DFT results

compound, space group, system, method, remark, result
4H-SiC, P63mc, "complex formed by a vanadium substitutional on Si and a B substitutional on C, charge-state-specific ground-state geometry", r²SCAN, not checked against measurements, "V_rel (q = 0) 6.2 Å³; biaxial strain coefficient of the formation energy, (001) plane, tensile strain positive, charge state q = 0 -235 meV/%; formation energy change per unit tensile strain under [100] uniaxial stress, defect charge 0 -94 meV/%"
zinc-blende GaAs, F-43m, "Mg(Ga)-Ga(As), charge +3, atom: As with 4 Ga at 2.49 to 2.53 Å and 1 Mg at 2.74 Å, 2.7 Å from the defect", PBEsol ΔSCF on r2SCAN geometries, such values missed their lab check; one k-point can split like atoms by about 0.3 eV, As 3d core-level binding energy shift from the defect-free crystal 0.73 eV
α-cristobalite SiO2(101) slab bearing 4.9 single silanols (≡Si-OH) per square nanometer of surface, -, "band of the symmetric Mo-Cl stretch of Cl bonded to Mo (one mode per cell) at the reacting site after the step O-H* + MoCl5 → O-MoCl4* + HCl, simulation cell of 1.6 nm²", rev-vdW-DF2, "not checked against measurements; the product may have lower forms; less sure, as it couples to atoms that were held", surface-normal component of the infrared intensity per cell 15 km/mol
reaction Ir(MeCp)(chd)* → Ir(chd)* + (MeCp)* on Ir(111) precovered with 7.4 O per nm², -, "1.61 nm² cell, chd: 1,3-cyclohexadiene", harmonic transition-state theory on optB88-vdW//rev-vdW-DF2, "the same calculation in rev-vdW-DF2 missed its lab check on clean surfaces' barriers; the path may rise further; any barrier to entering the layer is left out; only an estimate, as no saddle converged; may be too fast, as any rise to the separated fragments isn't counted", decadic logarithm of the reactive sticking coefficient at 300 °C in the absence of blocking by the layer -1.9
InAl7N8, Cm, "Pt on In's site, an ordered alloy", r2SCAN with HSE06 band edges, "spin-orbit coupling matters here, and is left out; less sure for a partly filled d or f shell; the host's gap may be too narrow", double acceptor level (2-/-) above E_v 3.66 eV; double acceptor level (2-/-) below E_c 0.87 eV
the reaction BH3* → BH2* + H* on Rh(211) precovered with 1.7 acac per nm², -, "1.78 nm² cell, acac: acetylacetonate", rev-vdW-DF2, this method missed its lab check on clean surfaces' barriers; the clean surface's cell may differ in width, "change in transition-state energy from the clean surface, with both energies relative to the gas -0.11 eV"
Rh(111)/Pca2_1-Hf0.5Zr0.5O2(111)/Rh(111) junction in short circuit, -, "6 cation planes thick, ordered alloy, fcc Rh strained to fit the film, abrupt single-domain model, polarization counted from cubic fluorite, with 1/2 F added for each outermost cation at its top interface, polarized toward the top interface", LDA on r2SCAN+rVV10 geometries, "not checked against measurements; rough, as the potential in the film isn't linear; the film became distorted at an interface", "through-thickness electric field in the film (positive along P, negative against it) 1.6 MV/cm"
amorphous Al2O3 with 7.2 OH per nm², -, "O atom (bonded to C and Hf; O-C 1.41 Å, O-Hf 1.99 Å; one of 2 alike) of intact adsorbed Hf(OiPr)4, coverage 0.45 per nm²", HSE06 ΔSCF on r2SCAN+rVV10 geometries, "its lab check passed, but had no case like this; one small patch, and a learned potential made the glass; the surface is metastable, as it has a lower form", BE(O 1s) relative to E_vac of the surface prior to adsorption (single-line experimental calibration) 535.24 eV; O 1s CLS relative to the substrate component -0.75 eV
"WF6 on β-Si3N4(0001) (6.0 Si-H/nm², 6.0 NH/nm²)", -, "molecular adsorption, coverage 0.67 nm⁻²", r2SCAN+rVV10, "not checked against measurements; the gap nearly closes, so it's sensitive to the cell and method", binding energy to the surface (negative if bound) -0.35 eV
interstitial H in the subsurface of Si-terminated TaSi2(10-12), -, "H coverage 9.8 atoms/nm² (10 per cell), most weakly bound atom at its most stable subsurface site within 2.15 Å of the surface, the rest staying adsorbed", RPBE on rescaled rev-vdW-DF2 geometries, "the same calculation in rev-vdW-DF2 missed its lab check on pure metals; metastable, as a structure with another adatom moved lies lower; reference state: metastable, as a structure with another adatom moved lies lower", energy relative to the H adatom 0.95 eV
diamond cubic Si, Fd-3m, "Bi on Si's site next to interstitial Ni, net spin 0 μB at charge +1 and 1 μB at charge 0", HISS, the pair isn't bound at some charges; depends on the cell's size, "generalized coordinate change ΔQ, charge states +1/0 0.46 amu^½ Å; largest shift in atomic position between the relaxed +1 and 0 charge states 0.04 Å"
pristine TiN(100), -, "C atom (in CH3; bonded to 3 H, and to Ti of the surface; one of 2 alike) of the adsorbed product of the step InMe2* → InMe* + Me* (earlier: InMe3 dissociates at its bond to Me), adsorption density 0.86 nm⁻²", PBEsol ΔSCF on r2SCAN+rVV10 geometries, not checked against measurements; the program warned about the relaxation's electronic state; the product may have lower forms, "chemical shift ΔE_b of the C 1s core level, vacuum-referenced by adding the adsorbate-free surface's work function, relative to C bound to 3 H and In in an isolated In(CH3)3 molecule -3.47 eV"
InP (F-43m) at a substitutional Ti doping level of 6.1×10²⁰ cm⁻³ (In-site dopant fraction x = 3.12%), -, "neutral dopants repeated periodically, r2SCAN-rVV10 lattice constants of the undoped host, site symmetry -42m, SOC neglected", LAK on r2SCAN geometries, "not checked against measurements; another form is close in energy, and other methods may prefer it", calculated mean position of the second-lowest majority-spin Ti d level in the band gap above the VBM 1.52 eV; calculated bottom of the second-lowest majority-spin Ti d level in the gap (above the valence band edge) 1.48 eV; calculated top of the second-lowest majority-spin Ti d level in the gap (above the valence band edge) 1.56 eV; occupancy of the second-lowest-lying majority-spin Ti d gap state 0.0 %; share on Ti of the second-lowest majority-spin Ti d level in the gap 78 %
"amorphous mixed oxide of indium, gallium and zinc in the atomic proportions 2:1:3", -, "O atom (bonded to 1 In, 1 Ga and 2 Zn at 1.89 to 2.17 Å), undefected host, quenched structure no. 6", HSE06 on r2SCAN geometries, such values missed their lab check; a learned potential made the glass, ¹⁷O quadrupolar coupling constant C_Q 1.75 MHz
amorphous GaZnO_x (Ga/Zn = 1/1), -, "Ga atom (bonded to 4 O; 3.66 Å from the defect) at interstitial H (charge -1; as a hydroxyl; nearest metals Zn at 2.4 Å, Ga at 2.4 Å, Zn at 2.4 Å, Zn at 2.6 Å and Ga at 3.2 Å)", HSE06 on r2SCAN geometries, such values missed their lab check; a learned potential made the glass; metals trap two of the electrons; includes a lasting rearrangement of the glass, C_Q(⁷¹Ga) -5.6 MHz
B in place of one Ni atom 4.0 Å below the ferromagnetic Ni(111) surface, -, -, r2SCAN+rVV10 on rescaled rev-vdW-DF2 geometries, the same calculation in rev-vdW-DF2 missed its lab check on pure metals, "substitutional formation energy E_f (μ_B from gaseous BH3 minus 3/2 H2, μ_Ni from ferromagnetic solid Ni) -0.25 eV"
zinc-blende GaP, -, "Ta(Ga), charge 0, spin 1, about Td symmetry, nucleus: P with 3 Ga at 2.37 Å and 1 Ta at 2.42 Å, 2.42 Å from the atom with the most spin, mean of 4 alike", PBEsol on HSE06 geometries, -, Voronoi atomic spin population ρ 0.059 electrons
bare GaN(10-10), -, "surface N atom (bonded to 3 Ga, and to Si of the adsorbate; level with the adsorbate-free surface's top heavy atom) beside reacted SiH4 (split into SiH3 (on N) and H (on Ga)), coverage 1.01 per nm²", r2SCAN on r2SCAN+rVV10 geometries, other products may be lower, atoms-in-molecules (AIM) charge on N in the ground state -1.89 e; atoms-in-molecules (AIM) charge on N with the core vacancy present and its charge counted -1.51 e
N_O defect near the interface between amorphous Al2O3 and the amorphous InGaZnO4 beneath it, -, "0.6 Å into the amorphous InGaZnO4 from interface 2, at a site bonded to 1 Al + 1 Ga + 1 In, Fermi level at the VBM of amorphous InGaZnO4, against N2 molecules and O2 molecules", r²SCAN, one site in one model; includes a wider rearrangement of the stack; not converged with the cell's size; an unsure charge correction; its depth differs with its charge; not checked against measurements, defect formation energy in charge state +5 0.45 eV; defect formation energy in charge state +4 1.44 eV
"OH/H-terminated Ge(100)-(2×1), one OH and one H per dimer with the OH all on one side of the row, with 3.1 OH per nm² replaced by Cl", -, cell area 1.28 nm², r2SCAN+rVV10, this method missed its lab check on level shifts, "valence band maximum of the slab's upper half relative to vacuum -5.94 eV; lowest empty level of the top half of the slab, measured from vacuum -4.54 eV"
gas-phase dissociative electron attachment e⁻ + Zr(SiH3)(NMe2)3 → Zr(NMe2)3 + SiH3⁻, -, -, r2SCAN-D4//ωB97X-D3(BJ), not checked against measurements, thermochemical threshold at 0 K 1.42 eV
"amorphous mixed oxide of indium, gallium and zinc in the atomic proportions 3:1:1", -, "In atom (neighbours O at 2.02, 2.05, 2.07 and 2.16 Å; nearest metal Zn at 2.84 Å; 2.59 Å from the defect) at an O vacancy (charge +2; the missing O was bonded to 3 In and 1 Zn; nearest metals In at 2.5 Å, In at 2.6 Å, Zn at 2.7 Å, In at 2.9 Å and In at 3.4 Å)", LAK on r2SCAN geometries, "such values missed their lab check, which had only other elements; a learned potential made the glass; the sign means little, as η is near 1", indium-115 quadrupolar coupling C_Q -244 MHz; quadrupole asymmetry parameter η 0.92
1L MoS2 covered by amorphous HfO2, -, O atom (bonded to 1 H at 0.96 Å and 2 Hf at 2.10 to 2.16 Å; bonded to the added H; 1.1 Å into the amorphous HfO2 from the interface) at Cl on S's site with added H (charge 0; spin moment 2 μB; 0.5 Å into the monolayer MoS2 from the interface) in a stack, HSE06 ΔSCF on HSE06+D3(BJ) geometries, atoms' shifts narrowly missed their lab check; one small model of the interface; the mean of any spin-split line, "ΔBE (O 1s, same atom, with defect minus without) 2.72 eV"
hydroxylated m-HfO2(-111) with 2.3 terminal and 2.3 bridging OH per nm², -, "reaction O-H* + Ge2H6 → O-GeH3* + GeH4 (first ligand exchange; GeH3 = germyl), simulation cell of area 1.31 nm²", rev-vdW-DF2//r2SCAN+rVV10, r2SCAN+rVV10 missed its lab check on barriers, "activation energy from the adsorbed state 1.15 eV; barrier height measured from the separated reactants 0.54 eV; back-reaction barrier from the surface-bound products 0.90 eV; largest energy rise from any state to any later state along the reaction coordinate, including product desorption 1.15 eV"